Simulation summary

Within r²SCAN+rVV10, a surface O atom (bonded to 2 Hf, and to C of the adsorbate; 0.9 Å below the adsorbate-free surface's top heavy atom) beside intact adsorbed butanal on hydroxylated (-111) surface of monoclinic HfO2 with 2.3 terminal and 2.3 bridging OH groups per nm² (surface concentration Γ = 0.76 nm⁻²) (remark: a bond of the surface opens) is found to have a shortest bond length O-Hf of 2.14 Å, a longest bond length O-Hf of 2.16 Å and a bond length O-C (to the adsorbate) of 1.46 Å.